Computed values

- ZrSe3, atomically thin sheet: PBEsol CBM depth below vacuum 5.0 eV
- rhombohedral AsSe2 (space group #166): r2SCAN+D4 computed bandgap energy 0.0 eV